α-cristobalite SiO2 cut along the (101) plane and hydroxylated to 4.9 Q³ Si–OH groups per nm², etch step (*O)3Si(NH2) + HF(g) + H2O(g) → (*O)3SiF + H2O(g) + NH3(g) (HF replacing NH2, with H2O as the proton's relay), 1.63 nm² cell by HSE06-D3(BJ)//r2SCAN+rVV10 with a CCSD(T) cluster correction (remark: r2SCAN+rVV10 missed its lab check on barriers; a higher saddle may lie on the way; a proton is already shared or passed in the adsorbed state; other bonds change too) => energy barrier from the adsorbed reactants to the transition state 0.88 eV